DFT results

[CCSD(T)//ωB97X-D3(BJ)] Zr(OH)₂ + O⁻ channel of DEA to gaseous ZrO(OH)₂ (remark: not checked against measurements; a ground state's spin is unsure): thermochemical threshold at 0 K = 6.21 eV
[rev-vdW-DF2//r²SCAN+rVV10] ZnMe2 adsorbed on fluorinated bixbyite In2O3(111), with 10.1 F per nm², coverage 0.56 per nm², intact (remark: not checked against measurements; its spin isn't that in which it was relaxed; the gap nearly closes, so it's sensitive to the cell and method; one of several forms of this termination; at best metastable, as a reacted form is lower in r2SCAN+rVV10): adsorption energy (negative if bound) = -0.88 eV
[HSE06-D3(BJ)//r²SCAN+rVV10 with a ωB97M-V cluster correction] dimerized Ge(100)-(2×1) with one terminal Ge-H bond per dimer atom, etch step (*Ge)GeF3 + HCl(g) → *GeH + GeClF3(g) (HCl breaking the last Ge-Ge back bond; once the site has reacted with 2 HF), supercell cross-section 1.28 nm² (remark: not checked against measurements): initial-state adsorption energy E_ad (negative for binding) = -0.27 eV
[rev-vdW-DF2] hydroxylated monoclinic HfO2(-111), with 2.3 terminal OH and 2.3 bridging OH per nm², band of the Hf-Cl stretch of Cl bonded to Hf (mixed with the skeletal bend at Hf bonded to seven O; 2 modes per cell) at the reacting site after the step O-HfCl3* + H2O → O-HfCl2(OH)* + HCl (earlier: HfCl4 binds at O-H and loses Cl as HCl), 1.3 nm² cell (remark: such values missed their lab check in r2SCAN+rVV10; the product may have lower forms; less sure, as it couples to atoms that were held): ω_harm (intensity-weighted mean) = 347 cm⁻¹